When HgNi7C32O32 [R3] is calculated with r2SCAN+rVV10, the E_form is -0.6 eV atom⁻¹.